First-principles data

monoclinic Ta4Nb2CN2 in C2, monoclinic by PBEsol (remark: doubtful: it includes the strain energy of another functional's geometry) -> E_mix (ref. Ta6CN2 and Nb6CN2, both P-31m) -4.169 meV atom⁻¹